Q: What does PET-OMat-S (machine-learned potential) give for Au2InGaSe2Te2 (#5)?
A: The ΔHf is -0.27 eV/atom.

Q: What does mBEEF give for MgGe2S2Se (#71)?
A: The atomic volume is 20.0 Å^3/atom.